First-principles data

| crystal | symmetry | system | method | remark | result |
|---|---|---|---|---|---|
| amorphous SiO<sub>2</sub> with 4.1×10¹⁴ OH/cm² | - | reaction [C2H3O2]* + Mo(cht)(CO)3 → [C2H3O2]Mo(cht)(CO)2* + CO (Mo(cht)(CO)3 = tricarbonyl(cycloheptatriene)molybdenum) at a full inhibitor layer of acetic acid (bound by AcOH + OH* → C2H3O2* + H2O; 3.4 per nm²), less one molecule per cell,, 1.45 nm² periodic slab model | optB88-vdW//r2SCAN+rVV10 | not checked against measurements; an unconfirmed saddle; one patch of a glass that a learned potential made; the slab has a lower form | ΔE‡ relative to the separated reactants 0.68 eV; energy barrier with respect to the adsorbed state 1.68 eV |
| Au | Fm-3m | in tension along [111], other stresses relaxed | r²SCAN | - | ε<sub>trans</sub> (⊥ load, ⊥ [1-10]) at ε<sub>axial</sub> = +1% -0.4 %; ε<sub>trans</sub> (⊥ load, ⊥ [1-10]) at ε<sub>axial</sub> = +2.5% -1.0 %; ε<sub>trans</sub> (⊥ load, ⊥ [1-10]) at ε<sub>axial</sub> = +5% -1.8 % |
| Si(001)-(2×1) with all other surface sites capped by H | - | reaction B2H6(g) → BH3* + BH3(g) (dissociative adsorption; one BH3 stays on the Si atom) at the two atoms of one dimer (bare Si and bare Ge), 2.36 nm² simulation cell | r2SCAN+rVV10 | not checked against measurements | reactant adsorption energy (negative if bound) -0.35 eV; energy of the separated products relative to the separated reactants 0.76 eV; reaction energy at the most stable site found, from separated reactants to separated products 0.15 eV |
| cyclo[CH<sub>2</sub>CH<sub>2</sub>CH<sub>2</sub>CH<sub>2</sub>CH<sub>2</sub>]* → cyclo[CH<sub>2</sub>CH<sub>2</sub>CH<sub>2</sub>CH<sub>2</sub>CH]* + H* on the Si-terminated (110) surface of Mo<sub>3</sub>Si | - | - | harmonic transition-state theory on rev-vdW-DF2 | this method missed its lab check on barriers; the barrier may be too low, as DFT didn't follow the whole path | log10 k<sub>fwd</sub> (s⁻¹) at 200 °C 1.2; log10 k<sub>fwd</sub> (s⁻¹) at 300 °C 3.0; log10 k<sub>fwd</sub> (s⁻¹) at 400 °C 4.2; log10 of the reverse rate coefficient in s⁻¹ per surface site at 300 °C, for unit coverages of the reacting species 4.7; log₁₀ of the surface reaction probability per collision from the gas phase at 300 °C -9.0 |
| wurtzite beryllium oxide | - | substitutional vanadium on the Be site | r2SCAN with HSE06 band edges | this method missed its lab check | upper limit of the stable charge-state range 3 e |
| fluorinated anatase TiO2(101), with 5.2 terminal F and 5.2 bridging F per nm² | - | surface O atom (bonded to 3 Ti; 3.4 Å below the surface's top heavy atom; one of 6 alike) | r2SCAN on r2SCAN+rVV10 geometries | - | ground-state Bader charge of O -1.16 e; net Bader charge of the core-ionized oxygen atom, core-hole charge included -0.76 e |
| reaction of [Sn(OH)<sub>4</sub>(H<sub>2</sub>O)<sub>2</sub>] with C<sub>2</sub>H<sub>4</sub>O<sub>2</sub> in water to give [Sn(C<sub>2</sub>H<sub>3</sub>O<sub>2</sub>)(OH)<sub>3</sub>(H<sub>2</sub>O)<sub>2</sub>] and H<sub>2</sub>O | - | ligand, in any protonation state: acetate | PBE0-D3(BJ)/SMD//B3LYP-D4 with 12 explicit outer waters | not checked against measurements, and ωB97M-V/SMD's mean absolute error on binding constants is 1.8 log units | log K value for the reaction at 25 °C 3.5 |
| a free-standing (-111) film of 3 cation layers cut from monoclinic (P21/c) HfO2 | - | with 4 × (O replaced by 2 F) on each face per 44 Å² cell | r2SCAN+rVV10 | not checked against measurements | mean bond length of F bound to 3 cations (inside the film) 2.30 Å; mean Bader charge of F bound to 3 cations (inside the film) -0.80 e |
| amorphous indium-zinc oxide (1:3 In:Zn) | - | mean spectrum of 8 random O atoms, pristine, quenched model 1, 1 eV broadening, energies calibrated against the measured ZnO peak | r2SCAN with half a core hole | such values missed their lab check; a learned potential made the glass | E<sub>onset</sub> (O K-edge, σ = 0.25 Mb) 531.58 eV; centre of gravity of the oxygen K-edge X-ray absorption spectrum over 528–548 eV 538.67 eV; O K-edge XANES peak energy (peak 1 of 2) 535.8 eV; photon energy of O K-edge absorption peak 2 of 2 537.9 eV |
| bare Mo(110) | - | ordered monolayer of the alkyne C12H5F17 (R-C≡CH → RCC* + ½ H2, R = 1H,1H,2H,2H-perfluorodecyl) | BEEF-vdW on rev-vdW-DF2 geometries | not checked against measurements; a small difference, which magnifies errors | reaction energy ΔE<sub>r</sub> per molecule inserted into the monolayer (from 2.38 to 2.86 molecules/nm², negative if downhill) -4.0 eV; reaction energy ΔE<sub>r</sub> per molecule inserted into the monolayer (from 2.86 to 3.58 molecules/nm², negative if downhill) -3.8 eV |
| InGaZnO<sub>4</sub> in a low-density amorphous state at 5.53 g/cm³ | - | O atom (bonded to 3 In and 1 Zn; 3.33 Å from the defect) at interstitial H (charge -1; as H on metal; nearest metals In at 1.8 Å, In at 2.0 Å, In at 3.3 Å, Zn at 3.4 Å and Ga at 3.4 Å) | r²SCAN | such values missed their lab check; a learned potential made the glass; usually not the lowest form at this charge | C_Q(¹⁷O) 3.69 MHz; EFG asymmetry parameter η 0.30 |
| wz-Al<sub>0.83</sub>Sc<sub>0.17</sub>N with a cation-site La concentration of 16.7% | - | fully relaxed, single Al<sub>32</sub>Sc<sub>8</sub>La<sub>8</sub>N<sub>48</sub> SQS | r2SCAN+rVV10 | this method missed its lab check | high-frequency relative permittivity ε<sub>∞</sub> perpendicular to c 5.56; optical dielectric constant along the c-axis 5.62 |
| entrance-channel complex of the gas-phase ZrCl<sub>4</sub> + SiH<sub>3</sub> → ZrCl<sub>3</sub> + SiH<sub>3</sub>Cl abstraction | - | doublet state | ωB97X-D3(BJ) | - | molar entropy at 298 K and 1 bar referenced to the isolated reactants -133.3 J/(mol K); r(Zr–Si) for the extra bond linking the two reactants 3.01 Å; Mayer bond order for the additional inter-reactant Zr-Si bond 0.34; Hirshfeld fragment charge (first reactant) -0.09 e; α minus β electron population on the first reactant's atoms 0.37 |
| 2H-tungsten disulfide | P6<sub>3</sub>/mmc | substitutional vanadium on the W site | HSE | less sure for a partly filled d or f shell; this method missed its lab check | charge-state transition level (-1/0) referenced to the VBM 0.18 eV; charge-state transition level (-1/0) under the CBM 1.41 eV |
| I in place of one Ru atom 1.3 Å below the Al-terminated RuAl(100) surface | - | - | r2SCAN+rVV10 on rescaled rev-vdW-DF2 geometries | the same calculation in rev-vdW-DF2 missed its lab check on pure metals; metastable, as the impurity lies over 1 eV lower away from the site | formation energy of substitutional I on the Ru site relative to HI(g) − 1/2 H<sub>2</sub>(g) and Ru(s) 5.27 eV; segregation energy relative to the equivalent site 4.3 Å below the surface (negative if this site is favored) 1.19 eV |
| the aqueous cleavage of the Si-N bond of SiF3-N(SiH3)2 (a cluster model of silicon nitride) by OH⁻ | - | 3 further explicit waters, etchant at 1 mol/L, associative path | DLPNO-CCSD(T)/CBS//B3LYP-D4 plus ωB97M-V/SMD solvation | this method missed its lab check; the change with temperature is unreliable; ωB97M-V's Si-N barriers are far below those from measured etch rates | base-10 logarithm of the per-bond Eyring rate in s⁻¹ at 80 °C and an etchant concentration of 1 mol L⁻¹ -1.2 |
| TiCl<sub>3</sub> adsorbate on a Si/Ti-terminated (131) slab of C54-type TiSi<sub>2</sub> (bulk axes a < b < c) | - | - | RPBE//rev-vdW-DF2 | the same calculation in rev-vdW-DF2 missed its lab check | chemisorption or physisorption energy (negative if bound) -3.15 eV; formation energy (reference species: Ti(s), HCl(g), H<sub>2</sub>(g)) -5.98 eV |
| N–Ar pair (neutral atoms, isolated) | - | lowest-energy spin-unrestricted solution found | scalar-relativistic r2SCAN | - | S² expectation value at an internuclear distance of 0.8 Å 0.75; S² expectation value at an internuclear distance of 0.9 Å 0.75; S² expectation value at an internuclear distance of 1 Å 0.75; S² expectation value at an internuclear distance of 1.1 Å 0.76; S² expectation value at an internuclear distance of 1.2 Å 0.76; S² expectation value at an internuclear distance of 1.3 Å 0.76 |
| F adatom on Ru(0001) precovered with 11.8 O atoms per nm² | - | periodic surface cell of 1.02 square nanometres | rev-vdW-DF2 | - | shortest F-Ru distance (adsorbate F, surface Ru) 1.93 Å |
| TiC | Fm-3m | Ag migration by the vacancy mechanism, on Ti's site, paired with a vacancy of Ti, rich limits set by the pure elements or spontaneous vacancies, ignoring other compounds | PBEsol on r2SCAN geometries | the same calculation in r2SCAN missed its lab check; a lower path may be missing; diffusion in real samples may be far faster | activation energy of diffusion with equilibrium vacancies, Ti-rich 8.20 eV; activation energy of diffusion with equilibrium vacancies, C-rich 7.53 eV |
| clean (0001) surface of ruthenium in comparison with amorphous HfO<sub>2</sub> bearing 6.7 OH per square nanometer | - | initial uptake of (cyclopentadienyl)tris(dimethylamido)hafnium after the inhibitor trimethoxy(propyl)silane (100 Pa; a layer with a one-molecule gap in each cell wherever it stays), precursor pressure of 10 Pa | transition-state theory on r2SCAN+rVV10 (no better than guessing on published processes) | this method missed its lab check on sticking probabilities; first steps on ideal surfaces, not a film's selectivity; one patch of a glass that a learned potential made; this approach missed its lab check on selectivity; uptake on Ru(0001) may be too high | log10 uptake rate on Ru(0001) minus log10 uptake rate on HfO<sub>2</sub> at 150 °C 16.2 |
| reaction BF* + H* → HF* + B* on Ir(111) | - | - | harmonic transition-state theory on r2SCAN+rVV10//rev-vdW-DF2 | the same calculation in rev-vdW-DF2 missed its lab check on barriers; the saddle is only one stage's, and another may be higher; DFT didn't follow the whole path | log10 of the forward rate coefficient in s⁻¹ per surface site at 200 °C, for unit coverages of the reactants -12.2; log10 of the forward rate coefficient in s⁻¹ per surface site at 300 °C, for unit coverages of the reactants -7.8; log10 of the forward rate coefficient in s⁻¹ per surface site at 400 °C, for unit coverages of the reactants -4.7; log10 of the reverse rate coefficient in s⁻¹ per surface site at 300 °C, for unit coverages of the reacting species 11.2 |
| the reactant complex of the gas-phase ligand exchange NbF5 + SiH3N(CH3)2 → Nb(N(CH3)2)F4 + SiH3F | - | singlet | PBE0-D3(BJ)//ωB97X-D3(BJ) | not checked against measurements | H(298 K) − ΣH(free reactants, 298 K) -97.0 kJ mol⁻¹ |
| Cl substituting for Al at the Σ7 (321)[-111] symmetric tilt grain boundary in CsCl-type NiAl | - | 3.26 solute atoms per nm² | r²SCAN | the solute changed the boundary's structure | shortest Cl-Ni contact 2.27 Å; shortest Cl-Al contact 2.42 Å; Q<sub>Bader</sub> of solute Cl -0.75 e; additional expansion perpendicular to the boundary plane vs. the clean boundary 0.36 Å |
| rutile TiO2 with 1 Sr for Ti and 2 Ta for Ti in 8 formula units | - | lowest arrangement found, stress-free, space group Cm | DD-PBE0 on r2SCAN+rVV10 geometries | not checked against measurements | calculated energy gap 3.99 eV |
| pristine CoSi<sub>2</sub>(111) terminated by a complete Si–Co–Si triple layer | - | surface Si atom (bonded to 2 Co and 2 Si, and to S of the adsorbate; level with the adsorbate-free surface's top heavy atom; one of 2 alike) beside adsorbed atomic S, surface concentration Γ = 0.91 nm⁻² | r2SCAN on r2SCAN+rVV10 geometries | a bond of the surface opens | ground-state Bader charge of Si 0.60 e; net Bader charge of the core-ionized silicon atom, core-hole charge included -0.23 e |
| gas-phase dissociation ZrH(NHMe)3 → ZrH(NHMe)2 + NHMe | - | - | PBE0-D3(BJ)//ωB97X-D3(BJ) | not checked against measurements | energy required to break the bond at T = 0 K 3.95 eV |
| otherwise H-terminated 4H-SiC(0001) with bilayer steps | - | reaction H(g) + Cl* → HCl(g) (abstraction by a radical) at a surface C atom at a step's edge, adjacent C-H group, surface supercell of 2.62 nm² | rev-vdW-DF2//r2SCAN+rVV10 | r2SCAN+rVV10 missed its lab check on barriers | activation energy with respect to the adsorbed reactant 0.02 eV; ΔE<sub>TS</sub> with reactants at infinite separation as reference -0.07 eV; activation energy of the reverse reaction starting from the adsorbed products 1.48 eV; overall energy barrier including desorption (largest rise from any state to a later one) 0.16 eV |
| uncovered, distorted (100) face of TaN in its cubic phase | - | reacted NF3 (split into N (on Ta) and 3 × F (on Ta)), surface concentration Γ = 0.65 nm⁻² | r2SCAN on r2SCAN+rVV10 geometries | the thin slab distorts; the surface is metastable, as it has a lower form; other products may be lower | WF after adsorption 4.23 eV |
| solid Mo2(C8H18N2)3 (C8H18N2 has SMILES CC(C)[N-]CC[N-]C(C)C) | - | molecular crystal, SG C2/c, 2 f.u./primitive cell | PBE0-D4//rev-vdW-DF2 | the same calculation in rev-vdW-DF2 missed its lab check on differences between like compounds | electronic sublimation energy (no vibrational corrections) 122.8 kJ mol⁻¹; sublimation enthalpy at 298 K, estimated as the static lattice energy magnitude minus 2RT 117.8 kJ mol⁻¹; D4 dispersion contribution to the static sublimation energy 146.5 kJ mol⁻¹ |
| an isolated pair of neutral O atoms | - | lowest electronic state found, head-on collision, by centre-of-mass energy | scalar-relativistic PBE0 | not checked against measurements | distance of closest approach at 1 eV 0.921 Å; distance of closest approach at 3 eV 0.893 Å; distance of closest approach at 10 eV 0.826 Å; distance of closest approach at 100 eV 0.568 Å; distance of closest approach at 300 eV 0.4151 Å; distance of closest approach at 1000 eV 0.2492 Å |
| germanium | - | O<sub>Ge</sub> center, neutral, O relaxed off-center | HSE06 (partly with r2SCAN force constants) + T-matrix and Boltzmann transport | the same calculation in r2SCAN missed its lab check; rough, as it's largely extrapolated to long waves; from a small supercell, whose images affect the defect strongly; rough, as an atom is too loosely held to be harmonic; rough, as it relaxed to another structure than r2SCAN's; that move may be an artifact of one k-point; rough, as its distortion may be an artifact of one k-point | lattice thermal conductivity κ<sub>L</sub> (300 K, 1e21 defects/cm³) 5.96 W m⁻¹ K⁻¹ |